First-principles data

HSE06 on r²SCAN+rVV10 geometries predicts that a 5-layer stack of WSe2 in AbA CaC BcB CbC BaB stacking (sites labeled bottom to top, uppercase for anions and lowercase for cations) (remark: not checked against measurements) has an atom-averaged electrostatic potential of layer 2 minus that of layer 1 (counting from the bottom) of 52.1 mV, an atom-averaged electrostatic potential of layer 3 minus that of layer 2 (counting from the bottom) of 45.6 mV, an atom-averaged electrostatic potential of layer 4 minus that of layer 3 (counting from the bottom) of -0.2 mV and an atom-averaged electrostatic potential of layer 5 minus that of layer 4 (counting from the bottom) of -51.4 mV.